At the MS-B86bl level, the (100) facet of orthorhombic CsRbTlSb (space group Imm2) (6.9 Å film) shows a work function φ of 2.29 eV.

According to BEEF-vdW, the (100) facet of tetragonal ZrTiSi (space group P4/nmm) (7.5 Å film) has a work function φ of 3.94 eV.

According to BEEF-vdW, the (11-20) facet of rhombohedral Y5P4Sb (space group R-3m) (8.0 Å film) has a work function φ of 3.96 eV.

At the PBEsol level, a slab model of the (11-20) surface of Fe3CoNi (about 7 Å thick) (remark: not the ground state) shows a work function φ of 4.21 eV.

At the PBEsol level, the (11-20) facet of trigonal VMo3Ga2C2 (space group P3m1) (7.5 Å film) shows a work function φ of 4.09 eV.

At the r²SCAN+SOC level, the (100) facet of orthorhombic TiIn2 (space group Cmmm) (8.5 Å film) shows a work function φ of 4.33 eV.

According to PBEsol, a (100) film of YZnSn2 (about 9 Å thick, with In for the outermost Sn) has a work function φ of 4.09 eV.

According to HSE06, the (110) facet of tetragonal Ag3Cu2 (space group P4mm) (6.1 Å film) (remark: doubtful) has a work function φ of 4.30 eV.

According to HSEsol, a slab model of the (110) surface of Mg2AuAg (about 9 Å thick, with Cu for the outermost Ag) (remark: doubtful) has a work function φ of 3.95 eV.

At the optPBE-vdW level, the (010) facet of monoclinic Hf2NbVN4 (space group Cm) (7.8 Å film) shows a work function φ of 3.88 eV.

At the HSE06 level, the (110) surface of Mn2AlSi (space group P4/mmm) (6.1 Å film) shows a work function φ of 4.45 eV.

At the r2SCAN level, the (100) facet of tetragonal diiron boride (space group I4/mcm) (10.0 Å film) (remark: doubtful) shows a work function φ of 3.37 eV. In the lab, Fe2B (I4/mcm) shows a work function of 3.3 eV.

According to HSE06, the (100) facet of monoclinic Fe10Si (space group C2/m) (14.9 Å film) has a work function φ of 3.83 eV.

At the TASK level, the (10-10) facet of rhombohedral CaTaN2 (space group R-3m) (4.5 Å film) shows a work function φ of 2.30 eV.

At the HSE06 level, the (11-20) facet of hexagonal Rh3Cu (space group P-6m2) (4.0 Å film) shows a work function φ of 4.15 eV.

According to PBEsol, the (001) surface of AlSn4 (space group Ccce) (9.9 Å film) has a work function φ of 4.21 eV.